DFT (r2SCAN) run on RbPdAlF6 (Pnma) finished: heat of formation = -2.9 eV per atom
r²SCAN+U run on Ag2PbNpBr8 (P-1) finished: heat of formation = -1.1 eV per atom
DFT (r2SCAN) run on AlCo₃Fe₅Zr₃ (R3m) finished: heat of formation = -0.2 eV per atom
DFT (r2SCAN) run on Rh5PdGa4 (P4/mmm) finished: heat of formation = -0.6 eV per atom
DFT (r2SCAN) run on ordered Sr₀.₂₅Ca₀.₇₅Zn (P4/mmm) finished: heat of formation = -0.2 eV per atom
r²SCAN+U run on Np₂MgK₃O₉ (P3m1) finished: heat of formation = -2.6 eV per atom
DFT (r2SCAN) run on Ti₂GaSr₃O₉ (P3̄m1) finished: heat of formation = -3.0 eV per atom
DFT (r2SCAN) run on Mn₅V₄Sc (P4/mmm) finished: heat of formation = -0.2 eV per atom
r²SCAN+rVV10 run on C₆H₁₈N₈O₆S₂ (P1̄) finished: heat of formation = -0.5 eV per atom
r²SCAN+rVV10 run on BaTe3 (Pmm2) finished: heat of formation = -1.0 eV per atom
DFT (r2SCAN) run on FeSc₆As₂ (P6̄2m) finished: heat of formation = -0.7 eV per atom
DFT (r2SCAN) run on Al₃Ga₄MgBa₂ (P4̄m2) finished: heat of formation = -0.4 eV per atom